Simulation summary

compound, symmetry, system, theory, remark, surface energy [J/m^2]
SrCu₃Si₂ (10-11), P6/mmm, -, r²SCAN, -, 0.84
defect chalcopyrite ZnIn₂Se₄ (102), -, -, r²SCAN, -, 0.51
Li2Pb2S3, C2/m, (110) surface, r²SCAN+rVV10, -, 0.47
Bi₃₁NiO₃₂Se₁₆ (001), P4mm, -, r²SCAN, -, 0.49
Cs2AsCl5, I4mm, (101) surface, r²SCAN+rVV10, -, 0.15
SrAl₄O₇ (31-1), C2/c, -, r²SCAN+rVV10, -, 1.46
CaTe₂O₅ (001), P2₁/c, -, r²SCAN, perhaps lowered by a distortion, 0.44
C14 Laves phase ZrTc₂ (10-13), -, -, r²SCAN, -, 2.60
Rb₂Pb₂Te₃ (31-1), C2/c, -, r²SCAN+rVV10, perhaps lowered by a distortion, 0.30
chalcopyrite CdSiAs₂ (103), -, -, r²SCAN, -, 0.76
RhPt₃ (110), I4/mmm, -, r²SCAN, -, 2.10
monoclinic Y₄Al₂O₉ (11-1), -, -, r²SCAN, -, 1.38
TmAuAl₂ (021), Cmcm, -, r²SCAN, -, 1.37
K₃V₃O₈ (0001), P-3m1, -, r²SCAN+rVV10, may be polar, 0.68
TlAc₄Te₃ (105), I4/mmm, -, r²SCAN+rVV10, -, 0.81
Nb₄NiSi (310), P4/mcc, NM calculation, r²SCAN, -, 2.78